DFT results

## reaction Ru(EtCp)* → Ru* + (EtCp)* on Ru(10-15)
harmonic transition-state theory on optB88-vdW//rev-vdW-DF2 results
remark: the same calculation in rev-vdW-DF2 missed its lab check on barriers; an adsorbate's ring lies on the surface, and has nearly left its metal
decadic logarithm of the forward rate coefficient in s⁻¹ at 200 °C: 2.2
decadic logarithm of the forward rate coefficient in s⁻¹ at 300 °C: 4.1
decadic logarithm of the forward rate coefficient in s⁻¹ at 400 °C: 5.5

## surface reaction (CH3)2NNH2_ads → CH3N(CH2)NH2_ads + H_ads on Mo(110) with 8.0 × 10¹⁴ cm⁻² of preadsorbed Cl, 1.12 nm² cell
harmonic transition-state theory on r²SCAN+rVV10//rev-vdW-DF2 results
remark: the same calculation in rev-vdW-DF2 missed its lab check on clean surfaces' barriers; the layer rearranges into a higher form than its reference, and a lower one may exist; the barrier may be too high, as the path starts above the reactants' lowest state; may be too fast, as any rise to the separated fragments isn't counted
decadic logarithm of the forward rate coefficient in s⁻¹ at 200 °C: 1.9
decadic logarithm of the forward rate coefficient in s⁻¹ at 300 °C: 3.5
decadic logarithm of the forward rate coefficient in s⁻¹ at 400 °C: 4.7

## Nb(CH3)3Cl2* → Nb(CH3)3Cl* + Cl* on Si-terminated NbSi2(10-12) with 7.8 Cl nm⁻² preadsorbed, 1.53 nm² cell
harmonic transition-state theory on optB88-vdW//rev-vdW-DF2 results
remark: the same calculation in rev-vdW-DF2 missed its lab check on clean surfaces' barriers; the surface itself rearranges; an adsorbed state may be short-lived; the layer has a lower arrangement that the search missed; the layer rearranges into a higher form than its reference, and a lower one may exist; may be too fast, as any rise to the separated fragments isn't counted
decadic logarithm of the forward rate coefficient in s⁻¹ at 200 °C: -28.8
decadic logarithm of the forward rate coefficient in s⁻¹ at 300 °C: -22.2
decadic logarithm of the forward rate coefficient in s⁻¹ at 400 °C: -17.6

## reaction Rh(EtCp)(cod)* + O* → Rh(cyclo[CH2CH2CHCHCH2CHCHCH])(EtCp)* + OH* on Rh(111) precovered with 7.6 O per nm², 1.57 nm² cell, cod: 1,5-cyclooctadiene
harmonic transition-state theory on r²SCAN+rVV10//rev-vdW-DF2 results
remark: the same calculation in rev-vdW-DF2 missed its lab check on clean surfaces' barriers; includes a transfer of charge that depends on the cell, and is probably overstated; the layer has a lower arrangement that the search missed; the layer rearranges into a higher form than its reference, and a lower one may exist; the search may have missed a lower arrangement of the layer; the slab's lower magnetic state isn't used; may be too fast, as any rise to the separated fragments isn't counted
log₁₀(k1/s⁻¹), forward step, per site with θ = 1 for each adsorbed reactant, T = 200 °C: 4.6
log₁₀(k1/s⁻¹), forward step, per site with θ = 1 for each adsorbed reactant, T = 300 °C: 6.1
log₁₀(k1/s⁻¹), forward step, per site with θ = 1 for each adsorbed reactant, T = 400 °C: 7.1

## elementary step Si2H6* + I* → SiH3SiH2* + HI* on HfSi(210) with Si termination (b < c < a setting)
harmonic transition-state theory on optB88-vdW//rev-vdW-DF2 results
remark: the same calculation in rev-vdW-DF2 missed its lab check on barriers; an adsorbate has partly split; the barrier may be too low, as DFT didn't follow the whole path; the barrier may be far too high, as the path may not begin at the reactant's lowest pose
log₁₀(k1/s⁻¹), forward step, per site with θ = 1 for each adsorbed reactant, T = 200 °C: -4.0
log₁₀(k1/s⁻¹), forward step, per site with θ = 1 for each adsorbed reactant, T = 300 °C: -0.8
log₁₀(k1/s⁻¹), forward step, per site with θ = 1 for each adsorbed reactant, T = 400 °C: 1.5
lg(k_rev/s⁻¹) at 300 °C, site-normalised, unit coverages: 9.0

## the reaction Sc(cyclo[CCHCHCHCH])CpCl* → ScCpCl* + cyclo[CCHCHCHCH]* on Al/Sc-terminated Al3Sc(111)
harmonic transition-state theory on rev-vdW-DF2 results
remark: this method missed its lab check on barriers; an adsorbate's ring lies on the surface, and has nearly left its metal
decadic logarithm of the forward rate coefficient in s⁻¹ at 200 °C: 5.6
decadic logarithm of the forward rate coefficient in s⁻¹ at 300 °C: 6.9
decadic logarithm of the forward rate coefficient in s⁻¹ at 400 °C: 7.7

## decomposition of CH3CHCHC* into CH2CHCHC* and H* over Ni/Si-terminated NiSi(010) (lattice constants ordered b < a < c)
harmonic transition-state theory on rev-vdW-DF2 results
remark: this method missed its lab check on barriers
decadic logarithm of the forward rate coefficient in s⁻¹ at 200 °C: 3.0
decadic logarithm of the forward rate coefficient in s⁻¹ at 300 °C: 4.8
decadic logarithm of the forward rate coefficient in s⁻¹ at 400 °C: 6.0
lg(k_rev/s⁻¹) at 300 °C, site-normalised, unit coverages: 4.4

## reaction Me-amd* → CH3CNCH3* + CH3N* on Co/Si-terminated CoSi2(110), Me-amd: N,N'-dimethylacetamidinate
harmonic transition-state theory on optB88-vdW//rev-vdW-DF2 results
remark: the same calculation in rev-vdW-DF2 missed its lab check on barriers
decadic logarithm of the forward rate coefficient in s⁻¹ at 200 °C: 5.1
decadic logarithm of the forward rate coefficient in s⁻¹ at 300 °C: 6.4
decadic logarithm of the forward rate coefficient in s⁻¹ at 400 °C: 7.3
lg(k_rev/s⁻¹) at 300 °C, site-normalised, unit coverages: -1.5

## reaction Pt(CH2CHCH2)2* → Pt(CH2CHCH2)(CH2CHCH)* + H* on Si-terminated PtSi(011) (axes b < a < c) precovered with 3.8 N(CH3)2 per nm², 1.58 nm² cell
harmonic transition-state theory on r²SCAN+rVV10//rev-vdW-DF2 results
remark: the same calculation in rev-vdW-DF2 missed its lab check on clean surfaces' barriers; may be too fast, as any rise to the separated fragments isn't counted
decadic logarithm of the forward rate coefficient in s⁻¹ at 200 °C: -1.7
decadic logarithm of the forward rate coefficient in s⁻¹ at 300 °C: 0.9
decadic logarithm of the forward rate coefficient in s⁻¹ at 400 °C: 2.7
base-10 logarithm of the reaction probability per incident gas molecule at 300 °C, if not blocked by the layer: 0.0

## the reaction Al(iPr-amd)(CH3)2* → Al(CH3)2* + iPr-amd* on Al-terminated Ni2Al3(10-11), iPr-amd: N,N'-diisopropylacetamidinate
harmonic transition-state theory on optB88-vdW//rev-vdW-DF2 results
remark: the same calculation in rev-vdW-DF2 missed its lab check on barriers; the saddle has no imaginary mode on a rigid slab; the barrier may be far too high, as the path may not begin at the reactant's lowest pose; the saddle is mainly another motion than the bond's breaking
decadic logarithm of the forward rate coefficient in s⁻¹ at 200 °C: 6.5
decadic logarithm of the forward rate coefficient in s⁻¹ at 300 °C: 7.7
decadic logarithm of the forward rate coefficient in s⁻¹ at 400 °C: 8.6
lg(k_rev/s⁻¹) at 300 °C, site-normalised, unit coverages: 4.0
log10 of the reactive sticking coefficient at 300 °C: 0.0

## the reaction Al(C2H5)3* → Al(C2H5)2* + C2H5* on Al-terminated Al3Ti(110) precovered with 17.1 Al per nm², 1.4 nm² cell
harmonic transition-state theory on optB88-vdW//rev-vdW-DF2 results
remark: the same calculation in rev-vdW-DF2 missed its lab check on clean surfaces' barriers; the surface itself rearranges; may be too fast, as any rise to the separated fragments isn't counted
decadic logarithm of the forward rate coefficient in s⁻¹ at 200 °C: 11.6
decadic logarithm of the forward rate coefficient in s⁻¹ at 300 °C: 11.8
decadic logarithm of the forward rate coefficient in s⁻¹ at 400 °C: 12.0
log10 of the reactive sticking coefficient at 300 °C: 0.0

## the reaction Ni(EtCp)* + H* → Ni* + EtCpH* on Al-terminated NiAl(100), EtCpH: 1-ethylcyclopentadiene
harmonic transition-state theory on optB88-vdW//rev-vdW-DF2 results
remark: the same calculation in rev-vdW-DF2 missed its lab check on barriers; the saddle is only one stage's, and another may be higher; DFT didn't follow the whole path; the saddle is mainly another motion than the bond's breaking
log₁₀(k1/s⁻¹), forward step, per site with θ = 1 for each adsorbed reactant, T = 200 °C: -7.7
log₁₀(k1/s⁻¹), forward step, per site with θ = 1 for each adsorbed reactant, T = 300 °C: -4.4
log₁₀(k1/s⁻¹), forward step, per site with θ = 1 for each adsorbed reactant, T = 400 °C: -2.2
lg(k_rev/s⁻¹) at 300 °C, site-normalised, unit coverages: -1.8

## reaction Cu(P(CH3)3)(acac)* → Cu(P(CH3)3)* + acac* on Al-terminated θ-CuAl2(001) precovered with 21.9 Cu per nm², 1.83 nm² cell, acac: acetylacetonate
harmonic transition-state theory on optB88-vdW//rev-vdW-DF2 results
remark: the same calculation in rev-vdW-DF2 missed its lab check on clean surfaces' barriers; the surface itself rearranges; a bond is so stretched that an adsorbate may be little more than its pieces; the layer rearranges into a lower form than its reference; an adsorbed state may be short-lived; it may split as it lands; the saddle has no imaginary mode on a rigid slab; counts from the reactant's rearranged layer; the layer is metastable; may be too fast, as any rise to the separated fragments isn't counted
decadic logarithm of the forward rate coefficient in s⁻¹ at 200 °C: 8.3
decadic logarithm of the forward rate coefficient in s⁻¹ at 300 °C: 9.0
decadic logarithm of the forward rate coefficient in s⁻¹ at 400 °C: 9.5

## reaction Ir(EtCp)(cod)* + O* → Ir(cyclo[C(CH2CH2)CHCHCHCH])(cod)* + OH* on Ir(100), cod: 1,5-cyclooctadiene
harmonic transition-state theory on rev-vdW-DF2 results
remark: this method missed its lab check on barriers; a lower path, on which other bonds change too, may exist
log₁₀(k1/s⁻¹), forward step, per site with θ = 1 for each adsorbed reactant, T = 200 °C: 4.1
log₁₀(k1/s⁻¹), forward step, per site with θ = 1 for each adsorbed reactant, T = 300 °C: 5.5
log₁₀(k1/s⁻¹), forward step, per site with θ = 1 for each adsorbed reactant, T = 400 °C: 6.6

## reaction Hf(CH3O)(MeCp)2* → Hf(CH3O)(MeCp)* + (MeCp)* on Hf/N-terminated HfN(100)
harmonic transition-state theory on r²SCAN+rVV10//rev-vdW-DF2 results
remark: the same calculation in rev-vdW-DF2 missed its lab check on barriers; only an estimate, as no saddle converged
decadic logarithm of the forward rate coefficient in s⁻¹ at 200 °C: 12.2
decadic logarithm of the forward rate coefficient in s⁻¹ at 300 °C: 12.4
decadic logarithm of the forward rate coefficient in s⁻¹ at 400 °C: 12.6
lg(k_rev/s⁻¹) at 300 °C, site-normalised, unit coverages: 4.8

## the reaction NO* → N* + O* on Al/Ru-terminated RuAl(110)
harmonic transition-state theory on optB88-vdW//rev-vdW-DF2 results
remark: the same calculation in rev-vdW-DF2 missed its lab check on barriers
decadic logarithm of the forward rate coefficient in s⁻¹ at 200 °C: 10.7
decadic logarithm of the forward rate coefficient in s⁻¹ at 300 °C: 10.9
decadic logarithm of the forward rate coefficient in s⁻¹ at 400 °C: 11.1
lg(k_rev/s⁻¹) at 300 °C, site-normalised, unit coverages: -8.0

## reaction Pt(CH3)(Cp)* → Pt(Cp)* + CH3* on Pt(111)
harmonic transition-state theory on r²SCAN+rVV10//rev-vdW-DF2 results
remark: the same calculation in rev-vdW-DF2 missed its lab check on barriers; an adsorbate's ring lies on the surface, and has nearly left its metal
decadic logarithm of the forward rate coefficient in s⁻¹ at 200 °C: 6.9
decadic logarithm of the forward rate coefficient in s⁻¹ at 300 °C: 7.9
decadic logarithm of the forward rate coefficient in s⁻¹ at 400 °C: 8.7

## the reaction MoBr4* → MoBr3* + Br* on Si-terminated Mo3Si(110) precovered with 7.4 CH3 per nm², 1.35 nm² cell
harmonic transition-state theory on RPBE//rev-vdW-DF2 results
remark: the layer has a lower arrangement that the search missed; the barrier may be far too high, as the top wasn't joined to the reactant; no saddle, as the path falls straight to the products; may be too fast, as any rise to the separated fragments isn't counted; the reactant is unbound in this method, so this means little
decadic logarithm of the forward rate coefficient in s⁻¹ at 200 °C: -26.0
decadic logarithm of the forward rate coefficient in s⁻¹ at 300 °C: -19.9
decadic logarithm of the forward rate coefficient in s⁻¹ at 400 °C: -15.6

## decomposition of SiH2I2* into SiHI2* and H* over Si-terminated C54 TiSi2(111) with CH3 preadsorbed at 10.3 × 10¹⁴ cm⁻², 1.36 nm² cell
harmonic transition-state theory on optB88-vdW//rev-vdW-DF2 results
remark: the same calculation in rev-vdW-DF2 missed its lab check on clean surfaces' barriers; the surface itself rearranges; the layer rearranges into a lower form than its reference; the layer has a lower arrangement that the search missed; counts from the reactant's rearranged layer; may include a further rebuilding of the surface; the barrier may be too low, as DFT didn't follow the whole path
decadic logarithm of the forward rate coefficient in s⁻¹ at 200 °C: -3.2
decadic logarithm of the forward rate coefficient in s⁻¹ at 300 °C: -0.5
decadic logarithm of the forward rate coefficient in s⁻¹ at 400 °C: 1.5

## the reaction SiClF3* → SiClF2* + F* on Si-terminated Mo5Si3(110)
harmonic transition-state theory on rev-vdW-DF2 results
remark: this method missed its lab check on barriers; DFT didn't follow the whole path
decadic logarithm of the forward rate coefficient in s⁻¹ at 200 °C: 3.5
decadic logarithm of the forward rate coefficient in s⁻¹ at 300 °C: 4.9
decadic logarithm of the forward rate coefficient in s⁻¹ at 400 °C: 5.9
lg(k_rev/s⁻¹) at 300 °C, site-normalised, unit coverages: 0.8
log10 of the reactive sticking coefficient at 300 °C: -8.7

## the reaction Si2H6* → 2 SiH3* on Co/Si-terminated CoSi(100) precovered with 13.7 Si per nm², 1.17 nm² cell
harmonic transition-state theory on rev-vdW-DF2 results
remark: this method missed its lab check on clean surfaces' barriers
decadic logarithm of the forward rate coefficient in s⁻¹ at 200 °C: 1.7
decadic logarithm of the forward rate coefficient in s⁻¹ at 300 °C: 3.4
decadic logarithm of the forward rate coefficient in s⁻¹ at 400 °C: 4.7
lg(k_rev/s⁻¹) at 300 °C, site-normalised, unit coverages: -7.2
log10 of the reactive sticking coefficient at 300 °C: -8.3

## reaction Al(iPr-amd)I2* → Al(iPr-amd)I* + I* on Al/Cu-terminated η2-CuAl(001) (axes b < c < a), iPr-amd: N,N'-diisopropylacetamidinate
harmonic transition-state theory on RPBE//rev-vdW-DF2 results
remark: no saddle, as the path falls straight to the products
decadic logarithm of the forward rate coefficient in s⁻¹ at 200 °C: 12.0
decadic logarithm of the forward rate coefficient in s⁻¹ at 300 °C: 12.1
decadic logarithm of the forward rate coefficient in s⁻¹ at 400 °C: 12.1
lg(k_rev/s⁻¹) at 300 °C, site-normalised, unit coverages: 11.7
log10 of the reactive sticking coefficient at 300 °C: -9.0